Computed values

| Compound | Symmetry | Functional | Largest atomic spin magnetic moment [μB] |
|---|---|---|---|
| monoclinic La2O6ScTi | Pm | DFT (PBEsol) | 0.455 |
| Mn2SSe | P4mm | PBE+rVV10L | 3.631 |